[ωB97X-D3(BJ)] gaseous GaMe2(OCH2CF3), name: dimethyl(2,2,2-trifluoroethoxo)gallium: zero point energy (ZPE) = 3.263 eV
[ωB97X-D3(BJ)] gaseous SiHFI2⁻, doublet, anion of: fluorodiiodosilane: zero point energy (ZPE) = 0.329 eV, lowest harmonic vibrational frequency = 76 1/cm, largest harmonic wavenumber = 2145 1/cm